DFT results

Fe4Pt5 in I4/mmm
functional: HISS
computed bandgap energy: 0.00 eV

silicon (Si) in Ia-3, point defect Ga_Si, on 1 of 64 sublattice sites
functional: r²SCAN+rVV10
substitutional energy: 0.36 eV

TiNbCo2Al2 in Pm
functional: MS0
density of states within about 0.4 eV of the Fermi energy: 0.582 states/eV per atom

HfNiZn11 in P-1, neutral Zn vacancy (next to 2 Ni and 8 Zn), 26-atom cell
functional: PBEsol
density of states within about 0.4 eV of the Fermi energy: 0.361 states/eV per atom

GaAl5P3Sb3 in Pmm2, point defect N_P (site 2 of 2), on 1 of 6 sublattice sites
functional: r2SCAN
lattice constant a: 4.034 Å
lattice parameter b: 12.30 Å
lattice constant c: 5.621 Å
avg. dopant–NN distance (4 neighbors): 2.018 Å
relative variation of the volume per atom: -5.270 %

delafossite CuAlO2 in R-3m, Se substituting for Al, 1 in 7
functional: r²SCAN+rVV10
total spin moment per cell: 1 Bohr magnetons
maximum atom-resolved spin moment: 0.359 Bohr magnetons

Ti7TaC4 in R3m, point defect Nb_Ta, on 1 of 4 sublattice sites
functional: r²SCAN+rVV10
density of states within about 0.4 eV of the Fermi energy: 0.539 states/eV per atom

ordered Cd0.375Hg0.25Zn0.375S in P3m1, neutral point defect Cd_i, supercell of 48 atoms
functional: HSE06
maximum displacement of a host atom from its unrelaxed position: 2.020 Å

BaCu3S3 in R-3, neutral point defect Ba_i, supercell of 28 atoms
functional: optB88-vdW
density of states within about 0.4 eV of the Fermi energy: 0.429 states/eV per atom

iron(II) pyrophosphate (Fe2P2O7) in C2/m
functional: r2SCAN
smallest interatomic separation: 1.523 Å

(110)-oriented Ag9Cu surface in P4/mmm, t_film = 8.1 Å
functional: LDA
WF: 4.74 eV

hafnium germanate (HfGeO4) in I41/amd, (100)-oriented surface, t_film = 10.0 Å
functional: r²SCAN+D3(BJ)-ATM
computed bandgap energy: 3.98 eV

Sb2WO6 in C2/m
functional: PBEsol
electron effective mass m*: 0.93 mₑ

YSc2Hf3C6 in C2/m
functional: HSE06
remark: doubtful: it includes the strain energy of another functional's geometry
ΔE_f: -0.59 eV per atom

TaPd8 in I4/mmm, (100) surface, 16.5 Å film
functional: r2SCAN
E_surf: 1.95 J/m2

Ta2Au in P-1
functional: PBEsol
remark: doubtful: it relaxed to a cell whose proportions differ from the given one's by over 8%
density of states within about 0.4 eV of the Fermi energy: 0.793 states/eV per atom

Ba4BO7 in P1, dopants close together
functional: LC-ωPBE
computed energy gap between occupied and unoccupied states: 6.383 eV

Pt4Ni in I4/m, neutral Ni vacancy, 30-atom cell
functional: PBEsol+DMFT
highest long-lived on-site d-electron moment in the paramagnetic (PM) phase: 0.402 Bohr magnetons
largest instantaneous d-electron local moment: 1.051 Bohr magnetons

Ni5SnSe2 in I4/mmm, sheet, 2 layers
functional: HSEsol
computed bandgap energy: 0.00 eV

MgZnSiO4 in C2/m, neutral Si vacancy, 28-atom cell
functional: r²SCAN+D3(BJ)
total spin moment per cell: 4 Bohr magnetons
maximum atom-resolved spin moment: 0.833 Bohr magnetons

Sr5Ge2Si in I4/mcm
functional: TASK
density of states within about 0.4 eV of the Fermi energy: 0.235 states/eV per atom

(100)-oriented K2CuNbS4 surface in Fddd, t_film = 4.1 Å
functional: r2SCAN
computed bandgap energy: 0.00 eV

(110)-oriented Hf2FeCu surface in Fm-3m, t_film = 8.9 Å
functional: PBEsol
magnetization M: 0.00 Bohr magnetons per atom

CrFe2Rh3 in Cmmm
functional: PBEsol
remark: doubtful
ΔE_f: -0.04 eV per atom